{"formula": "MgTi5O11", "sg": "Pnma", "xc": "r2SCAN, harmonic", "highest optical phonon frequency at the Gamma point calculated with r2SCAN without LO/TO splitting [cm^-1]": 933, "softest unstable phonon frequency calculated with the r2SCAN functional (negative, or 0 if there is none) [cm^-1]": -86, "frequency of the lowest-lying optic mode at the Brillouin-zone centre (r²SCAN, imaginary taken as negative) [cm^-1]": -74, "highest frequency in the r²SCAN phonon dispersion [cm^-1]": 937, "r2SCAN ω_min at q-points doubling the primitive cell (< 0 if imaginary) [cm^-1]": -85.8}
{"formula": "F4Tl2V", "sg": "I4/mmm, #139", "xc": "harmonic phonons (r2SCAN, with PBEsol+U's Born charges)", "highest optical phonon frequency at the Gamma point calculated with r2SCAN without LO/TO splitting [cm^-1]": 466, "frequency of the lowest-lying optic mode at the Brillouin-zone centre (r²SCAN, imaginary taken as negative) [cm^-1]": 35, "highest frequency in the r²SCAN phonon dispersion [cm^-1]": 506, "lowest cell-doubling phonon frequency (r2SCAN, negative if imaginary) [cm^-1]": -15, "frequency of the softest of the zone-centre optic and cell-doubling modes calculated with r2SCAN [cm^-1]": -15}